compound & system & theory & remark & log10 of the forward rate coefficient in s⁻¹ at 200 °C & log10 of the forward rate coefficient in s⁻¹ at 300 °C & log10 of the forward rate coefficient in s⁻¹ at 400 °C \\
\hline
dissociation of adsorbed Mo((CH3)3CN)2Cl2 into Mo((CH3)3CN)Cl2* plus (CH3)3CN* on molybdenum ((110) facet) preloaded with 6.8 Cl per square nanometre & lateral cell area: 1.75 nm² & harmonic transition-state theory on r2SCAN+rVV10//rev-vdW-DF2 & the same calculation in rev-vdW-DF2 missed its lab check on clean surfaces' barriers; a ligand has nearly left the adsorbed molecule; may be too fast, as any rise to the separated fragments isn't counted & 4.5 & 5.9 & 6.8 \\